Simulation summary

Task: estimate the PET-OMat-S (machine-learned potential) result for Pb substituting for Al in In2AlGaP2As2 in Fmm2 (1 in 4).
Answer: ΔE_sub 1.77 eV

Q: What does PBE+D3 give for Cl substituting for F in CaF2 in Fm-3m (1 in 32)?
A: The calculated largest eigenvalue gap in the neighborhood of the Fermi level is 6.510 eV and the calculated occupied-unoccupied gap is 6.510 eV.
In experiments on undoped CaF2 (Fm-3m), the band gap is 12.6 eV.

Q: What does PBE give for CsRbCu2Hf2N4 in I-42m?
A: The cell volume per atom is 19.5 Å³ per atom.

Q: What does PW91 give for a (112̄0)-oriented trigonal InGaPAs surface in P3m1, trigonal (6.1 Å film)?
A: The ionization potential is 5.34 eV.

Task: estimate the LDA result for Nb substituting for Ta (next to 6 Te) in TaSTe in P-6m2 (25% Nb) (remark: doubtful).
Answer: DOS near EF (about ±0.4 eV) 0.823 states/eV per atom

Task: estimate the PBE result for a neutral oxygen vacancy defect (site 2 of 3) in orthorhombic BST50 in Imm2, orthorhombic (30-atom cell) (remark: doubtful: the moment doesn't fit the electron count, so bands are partly filled on this k-mesh).
Answer: calculated largest eigenvalue gap in the neighborhood of the Fermi level 1.616 eV and calculated occupied-unoccupied gap 0.000 eV
Experiment gives Ba0.5Sr0.5TiO3 (alloy, Pm-3m) an optical gap of 3.05 eV (film, spin-coated at 5500 rpm on Si(100), annealed 850 C, reflectance Tauc plot).

Q: What does PBE give for a (110)-oriented monoclinic WMoGe₂Si₂ surface in C2/m, monoclinic (12.2 Å film)?
A: The DOS near EF (about ±0.2 eV) is 0.479 states/eV per atom.

Task: estimate the r2SCAN result for a (110)-oriented tetragonal Li₃Cl₂I surface in I4/mmm, tetragonal (11.0 Å film).
Answer: surface energy γ 0.03 J/m²